Q: What does r2SCAN+D3(BJ)-ATM give for N substituting for O (next to 1 Sn) in CaSnO3 (P21/c) (1 in 24)?
A: The cell spin magnetic moment is 1 Bohr magnetons and the maximum atom-resolved spin moment is 0.724 Bohr magnetons.